At the r²SCAN ΔSCF on r²SCAN+rVV10 geometries level, a C atom (in C12H10Co2O6; bonded to O and Co; one of 5 alike) of reacted dicobalt hexacarbonyl tert-butylacetylene (rearranged) on monoclinic ZrO$_2$(-111) hydroxylated to 4.5 bridged OH groups/nm² (at a coverage of 0.75/nm²) (remark: not checked against measurements; other products may be lower; less sure, as electrons probably drifted into a level that the hole pulls down) shows a core-level C 1s binding-energy shift (relative to C bonded to O and Co in gaseous CCTBA, a mean over 6 such atoms) of -0.91 eV and a final-state (screening) part of the C 1s shift (relative to C bonded to O and Co in gaseous CCTBA, a mean over 6 such atoms) of -1.24 eV. According to HSE06-D3(BJ)//r²SCAN+rVV10, the etch step (*O)2SiF2 + ClF3(g) → (*O)SiF3 + *OClF2 (ClF3 breaking the Si-O back bond) on α-quartz SiO$_2$(0001) slab at a geminal hydroxyl coverage of 9.7 OH/nm² (cell area 1.44 nm²) (remark: r2SCAN+rVV10 missed its lab check on barriers; a lower path may exist) has an E$_{act}$ (adsorbed reactants → TS) of 1.63 eV, a transition state energy E$_{TS}$ referenced to the free reactants of 1.16 eV, a reverse activation energy of 0.45 eV and an effective activation energy E$_a$,eff (greatest rise from any state to any later state) of 1.63 eV. At the r2SCAN level, N vacancy near the amorphous Al$_2$O$_3$/amorphous Si$_3$N$_4$ interface (4.1 Å deep in amorphous Si$_3$N$_4$ measured from interface 2, site bonded to 2 Si atoms, Fermi level at its own VBM, N$_2$ molecules as reservoir) (remark: one site in one model; its rebonding leaves an atom further out short of a bond; not checked against measurements) shows a formation energy for a defect charge of +2 of 1.04 eV. At the HISS level, Sc on Mg's site in MgO [Fm-3m] (net spin 0 μB at charge +1 and 1 μB at charge 0) (remark: such values missed their lab check) shows a relaxation energy in charge state +1, from the equilibrium geometry of charge state 0 of 1.37 eV, a Huang-Rhys parameter for charge state +1, from the relaxed geometry of charge state 0 of 17, an effective vibrational quantum ħΩ at charge +1 along the generalized coordinate Q between charge states +1 and 0 of 78 meV, a relaxation energy in charge state 0, from the equilibrium geometry of charge state +1 of 1.38 eV, a Huang-Rhys parameter for charge state 0, from the relaxed geometry of charge state +1 of 17 and an effective vibrational quantum ħΩ at charge 0 along the generalized coordinate Q between charge states +1 and 0 of 77 meV. According to DD-PBE0 on HSE06 geometries, C$_{Si}$–Mg$_{Si}$ in 4H-carborundum (4H polytype, charge -1, spin 1/2, on the quasi-cubic site of Si and the quasi-cubic site of Si, about C1 symmetry, nucleus: Si with 4 C at 1.87 to 1.92 Å, 4.29 Å from the atom with the most spin) has a net unpaired spin inside the atomic Voronoi polyhedron of 0.013 electrons. At the r²SCAN+rVV10 on rescaled rev-vdW-DF2 geometries level, Pd in place of one Rh atom in the top plane of the Rh(100) surface (remark: the same calculation in rev-vdW-DF2 missed its lab check on pure metals) shows a substitution energy E$_{sub}$ (Pd on the Rh site, elemental solid reference states) of -0.30 eV and a ΔE$_{seg}$ (this site minus the equivalent site at 3.7 Å depth) of -0.59 eV. At the rev-vdW-DF2 level, NHNH adsorbed on the Ir(100) surface shows a nearest surface Ir distance from adsorbate N of 2.08 Å, a d_N–H of the adsorbed species of 1.03 Å and a r(N–N) within the adsorbate of 1.45 Å. According to r²SCAN-D4/SMD//B3LYP-D4, the aqueous reaction of the HF$_2$⁻ ion with TaO(OH)$_2$-NHTaO(OH)$_2$ (a model cluster for the oxidised surface of tantalum nitride) that breaks the Ta–N bond (3 extra explicit H2O, [etchant] = 1 M, incoming ligand coordinates to the metal first) (remark: this method missed its lab check; includes the metal's uptake of water; the metal may hold too few waters; forms with a further bridge, which can be much lower, were left out) has a Gibbs energy ΔG of the post-reactive complex relative to the reactants at infinite separation (25 °C) of -242.4 kJ mol⁻¹. At the HSE06 level, C-site vanadium in silicon carbodiimide nitride [Aea2] (remark: less sure for a partly filled d or f shell; the host's gap may be too narrow; this method missed its lab check) shows a charge-state transition level (1+/0) referenced to the VBM of 2.21 eV and a charge-state transition level (1+/0) under the CBM of 3.58 eV. At the rev-vdW-DF2//r²SCAN+rVV10 level, the removal of one surface atom as GaF3(g) on GaAs(110) + 13.3 F/nm² (adsorbed on the bare surface) (1.35 nm² supercell) (remark: not checked against measurements; a rebuilt layer, which a real surface needn't reach; an upper bound) shows a lowest removal energy found among the sites, with any ligands supplied by the surface of 1.76 eV. According to r²SCAN+rVV10, the reaction N-H* + SnCl4 → N-SnCl3* + HCl (first ligand exchange) on β-Si$_3$N$_4$(0001) functionalized with 6.0 NH$_2$ and 6.0 NH per square nanometer (cell area 1.50 nm²) has a zero-point energy correction to the activation barrier from the adsorbed state of 0.00 eV, a ΔZPE (separated reactants → transition state) of 0.02 eV, a ΔZPE_ads (pre-reaction state) of 0.02 eV and a reaction zero-point energy change ΔZPE (infinitely separated reactants to infinitely separated products) of -0.13 eV. According to r²SCAN+rVV10, a gain peak (mostly the O-H stretch of hydrogen-bonded OH bonded to two Zn) in the infrared difference spectrum (after less before, reacting groups only, field normal to the surface, 20 cm-1 line width) of the step O-H* + WF6 → O-WF5* + HF on OH-terminated amorphous InGaZnO$_4$ (6.9 OH nm⁻²) (1.2 nm² surface cell) (remark: not checked against measurements; one small patch, and a learned potential made the glass; the product may have lower forms) has an IR intensity increase ΔI per cell, as one line of the same peak height of 59 km/mol. According to harmonic transition-state theory on rev-vdW-DF2, H elimination from adsorbed CH$_2$CHCH$_2$ to adsorbed CH$_2$CHCH on Si-terminated RhSi(011) (MnP-type, lattice axes b < a < c) carrying 6.3 Cl/nm² (supercell area of 1.58 nm²) (remark: this method missed its lab check on clean surfaces' barriers; the barrier may be too low, as DFT didn't follow the whole path) has a log10 of the forward rate coefficient in s⁻¹ at 200 °C of 4.4, a log10 of the forward rate coefficient in s⁻¹ at 300 °C of 6.0, a log10 of the forward rate coefficient in s⁻¹ at 400 °C of 7.1 and a log10 of the reverse rate constant in s⁻¹ at 300 °C, per site at unit coverages of 3.4. At the HSE06 ΔSCF on r²SCAN+rVV10 geometries level, an O atom (in C5H7O2; bonded to C, and to Hf of the surface; one of 2 alike) of reacted acetylacetone (enol) (split into C5H7O2 (on Hf) and H (on O)) on bare amorphous HfO$_2$ substrate (at a coverage of 0.84/nm²) (remark: its lab check passed, but had no case like this; one small patch, and a learned potential made the glass; other products may be lower) shows an O 1s BE (vs. E$_{vac}$ of the adsorbate-free surface, one-point calibration to experiment) of 537.59 eV and a binding energy offset of the oxygen 1s photoemission peak from the substrate's own peak of 1.97 eV. According to optB88-vdW//rev-vdW-DF2, the reaction Ni(acac)2(g) + SiH(CH3)3(g) → Ni(s) + SiH3OC(CH3)(CHC(CH3)(O))(g) + 7/2 C2H4(g) + CO2(g) (acac: acetylacetonate) (remark: this method missed its lab check, putting depositions too far uphill) has a reaction energy (electronic) of 3.51 eV, a free energy change of the reaction at 200 °C, 1 bar of each gas of 0.61 eV, a free energy change of the reaction at 300 °C, 1 bar of each gas of 0.07 eV and a free energy change of the reaction at 400 °C, 1 bar of each gas of -0.45 eV. At the harmonic transition-state theory on r²SCAN+rVV10//rev-vdW-DF2 level, cleavage of Si$_2$H$_6$* to 2 SiH$_3$* on Si-terminated tetragonal WSi$_2$(112) at 8.0 nm⁻² Cl precoverage (supercell area of 1.24 nm²) (remark: the same calculation in rev-vdW-DF2 missed its lab check on clean surfaces' barriers; the surface itself rearranges; the layer has a lower arrangement that the search missed; may include a further rebuilding of the surface; no saddle, and the path may rise further) shows a log10 of the forward rate coefficient in s⁻¹ at 200 °C of -16.1, a log10 of the forward rate coefficient in s⁻¹ at 300 °C of -10.7 and a log10 of the forward rate coefficient in s⁻¹ at 400 °C of -6.9. At the PBEsol on r²SCAN geometries level, Ta diffusing by the vacancy mechanism in RuTi intermetallic [Pm-3m] (begun from Ta on an Ru site and an Ru vacancy, lowest pair configuration with Ta relocated to an Ti site) (remark: the same calculation in r2SCAN missed its lab check; an upper bound) shows a Q at fixed vacancy concentration of 4.16 eV. According to r²SCAN ΔSCF on r²SCAN+rVV10 geometries, a C atom (in C5HF6O2; bonded to H and 2 C) of reacted hexafluoroacetylacetone (enol) (split into C5HF6O2 (on Sn) and H (on O)) on SnO$_2$(110) (rutile, clean surface) (at a coverage of 0.78/nm²) (remark: not checked against measurements; other products may be lower) has a C 1s BE shift from C bonded to H and 2 C in Hhfac vapor of -1.07 eV, an initial-state part of the C 1s shift (relative to C bonded to H and 2 C in gaseous Hhfac) of 0.31 eV and a final-state (screening) part of the C 1s shift (relative to C bonded to H and 2 C in gaseous Hhfac) of -1.38 eV. According to r2SCAN, Ta diffusion along the (11-21)[1-100] symmetric tilt grain boundary in hcp Ru (remark: this method missed its lab check) has an energy barrier for migration along [1-100] of the pair formed by Ta on a Ru site and a Ru vacancy of 1.61 eV and an energy barrier for migration along [11-2-6] of the pair formed by Ta on a Ru site and a Ru vacancy of 1.61 eV. At the r²SCAN molecular dynamics level, one impact of a neutral 15 eV Ar atom on Si0.5Ge0.5(100)-(2×1), with one Cl on each dimer atom (incident along the normal, aimed at a point 0.1 Å from the highest Si atom, on a line that passes 0.64 Å from Cl 1.9 Å above the top and 0.10 Å from Si at the top, slab at 0 K, at the moment of the greatest force on the projectile) (remark: one trajectory, not a mean) shows a net force on the projectile of 20.0 eV/Å, a distance between the projectile and the nearest Cl atom of 1.83 Å, a projectile depth below the topmost host atom (negative if above) of -3.40 Å and an E$_k$(projectile) of 5.13 eV. At the r²SCAN-D4//ωB97X-D3(BJ) level, the protolytic elimination of HCl from Zr(OH)$_3$Cl + H$_2$O to form Zr(OH)$_4$ in the gas phase (remark: the same calculation in ωB97M-V missed its lab check on activation energies; the saddle lies below the separated products) shows an activation enthalpy ΔH‡ at 298 K for the singlet pathway from isolated reactants of 8.8 kJ mol⁻¹. According to LAK on r²SCAN geometries, an O atom (bonded to 3 In and 2 Zn; 2.65 Å from the defect) at an O vacancy (charge +2; the missing O was bonded to 1 In, 1 Ga and 2 Zn; nearest metals Zn at 1.9 Å, Zn at 2.2 Å, Ga at 2.4 Å, In at 2.6 Å and Zn at 3.1 Å) in amorphous In-Ga-Zn oxide (In:Ga:Zn = 5:1:6) (remark: such values missed their lab check; a learned potential made the glass) has a ¹⁷O quadrupolar coupling constant C_Q of 3.27 MHz. According to PBE0-D3(BJ) on r²SCAN+rVV10 geometries, the reaction Si-O + CH3OH → Si-OCH3 + H-O of one molecule with one Si-O bond in HfSiO$_4$ (amorphous) (single 1.6 Å bond picked for low TS energy, attacked Si 4-fold coordinated by O, leaving O 2-fold coordinated by Si, bond angle at that O 130°) (remark: a learned potential made the glass; the molecule splits at another bond first; the attacked bond doesn't fully break) has a calculated HOMO–LUMO gap of the product cell at Γ of 6.85 eV. According to LAK on r²SCAN geometries, an In atom (bonded to 5 O at 2.03 to 2.46 Å) in amorphous In-Ga-Zn oxide (In:Ga:Zn = 2:1:2) (defect-free, quenched sample 6) (remark: such values missed their lab check, which had only other elements; a learned potential made the glass) has a ¹¹⁵In C_Q of -309 MHz. According to rev-vdW-DF2, the reaction Al(CH3)3(g) + 1/4 [CuCl]4(g) → Cu(s) + Al(CH3)2Cl(g) + CH3(g) (remark: this method missed its lab check, putting depositions too far uphill) has a reaction energy (electronic) of 0.46 eV, a free energy change of the reaction at 200 °C, 1 bar of each gas of -0.07 eV, a free energy change of the reaction at 300 °C, 1 bar of each gas of -0.17 eV and a free energy change of the reaction at 400 °C, 1 bar of each gas of -0.26 eV. According to PBE0-D3(BJ) on r²SCAN+rVV10 geometries, the reaction Al-O + CH3OH → Al-OCH3 + H-O of one molecule with one Al-O bond in amorphous LaAlO3 (at one 1.75 Å bond picked as typical, with the attacked Al bonded to 4 O, and the leaving O to 2 Al and 2 La at angles of 85°, 121° and 126° to the bond) (remark: barely checked against measurements; a learned potential made the glass; other bonds change too; probably about 0.2 eV too low, to judge by coupled cluster on molecules; the search is unsure in glasses with a metal; the attacked bond doesn't fully break; a higher saddle may lie on the way) has a barrier height ΔE‡ relative to the infinitely separated molecule and glass of 2.85 eV. According to r2SCAN, Ta substituting for Ru at the coincidence interface of RuAl(110) with O-terminated α-quartz SiO2(0001) (one solute atom per 1.26 nm², matched at 10:6 surface cells, rotated by 0°, SiO2 strained by 1.1% and -1%) (remark: this method missed its lab check; an idealized interface, with no sites tried inside the SiO2; the partner has distorted; may not be fully relaxed; the host has moments that may be an artifact; the interface was relaxed in a higher electronic state; the conductor would break within itself first; the fracture surfaces are metastable; the bare oxygen-rich face may have a lower form) has a solute-induced change in the work of separation per solute atom in the Rice-Wang model, solute on the RuAl side after fracture (negative = embrittling) of 0.13 eV and a segregation-induced change in W$_{sep}$ per unit area (solute staying on the RuAl fracture surface) of 0.02 J m⁻². At the r²SCAN+rVV10 level, the removal of one surface atom as Ge(g) on germanium (100) surface, initially bare with p(2×2) buckled dimers, with 3.1 × 10¹⁴ S atoms/cm² adsorbed (1.28 nm² supercell) (remark: not checked against measurements; a rebuilt layer, which a real surface needn't reach; an upper bound) shows a lowest removal energy found among the sites, with any ligands supplied by the surface of 4.99 eV. According to HSE06, freestanding monolayer h-BN with Pb substituted at the N site (remark: depends on the cell's size; a lower bound, as the guest's own compounds aren't counted; not checked against measurements) has a formation energy of the neutral defect under B-rich conditions, with μ_Pb referenced to fcc Pb of 6.18 eV and a formation energy of the neutral defect under N-rich conditions, with μ_Pb referenced to fcc Pb of 8.85 eV. According to HSE06 (relaxed in HSE06), interstitial H in amorphous In-W-O with an In/W atomic ratio of 5/1 (E$_F$ at CBM, ½H$_2$ as reference state, 165-atom structure no. 3) (remark: a learned potential made the glass; not checked against measurements) has a site-minimum formation energy, charge +1 of -0.70 eV, a formation energy at the most stable site in charge state -1 (hydride only at charge -1) of 0.37 eV and a defect formation energy at the lowest-energy site (q = -1, OH beside two trapped electrons) of -0.62 eV. According to HSE06, a Ga vacancy near the interface of HfO2 on GaN(0001) (3.5 Å into the GaN from interface 1, the Ga face, (0001), of GaN against HfO2, at a site bonded to 4 N) (remark: one site in one model; shallow levels aren't counted; the defect moves or rebonds away from this site; includes a wider rearrangement of the stack) has a q(E$_F$ = E$_{VBM}$), GaN of 4 e and a favored charge state under n-type-limit conditions, E$_F$ = E$_C$ of GaN of -3 e. According to rev-vdW-DF2 with HSE06 band edges, interstitial Ni in Al7BN8 [Cm] (an ordered alloy, with the pure elements as reservoirs) (remark: a lower state may be missing; not checked against measurements) has a formation energy with the Fermi level at midgap of 2.39 eV and a favored charge state for the Fermi level at the gap center of 0.00 e.